First-principles data

With r²SCAN+rVV10, we obtain for monoclinic Hf0.5Zr0.5O2, space group P21/c, doped with magnesium (3.12% of cation sites) and containing 1.56% compensating oxygen vacancies (clamped to the polar phase's (111) plane at +2% biaxial strain, in its own lowest orientation, one quasi-random Zr16Hf15MgO63 cell) a mean Z* of Mg of 2.28 e, a mean Z* of Hf of 5.17 e, a mean Z* of Zr of 5.24 e and a mean Z* of O of -2.60 e.
Calculations on tetragonal (P42/nmc) Hf0.5Zr0.5O2 with Mg on 3.12% of the cation sites, compensating vacancies on 1.56% of the O sites and uncompensated vacancies on 3.12% of the O sites (stress-free, one quasi-random Zr16Hf15MgO61 cell) with r²SCAN+rVV10 (remark: the tetragonal cell is distorted, and is tetragonal only on average; the cell is held, and may deform if free) yield a mean Z* of Mg of 2.32 e, a mean Z* of Hf of 5.25 e, a mean Z* of Zr of 5.11 e and a mean Z* of O of -2.67 e.
With r²SCAN+rVV10, we obtain for ZrO2:Mg (Pca2₁, 3.12% cation-site substitution, 1.56% of O sites vacant for charge balance) ((001) film at -2% biaxial strain, one quasi-random Zr31MgO63 cell) a mean Z* of Mg of 2.27 e, a mean Z* of Zr of 5.35 e and a mean Z* of O of -2.67 e.
With r²SCAN+rVV10, we obtain for HfO2:Mg (Pca2₁, 6.25% cation-site substitution, 3.12% of O sites vacant for charge balance) (stress-free, one quasi-random Hf30Mg2O62 cell) a mean Z* of Mg of 2.26 e, a mean Z* of Hf of 5.13 e and a mean Z* of O of -2.56 e.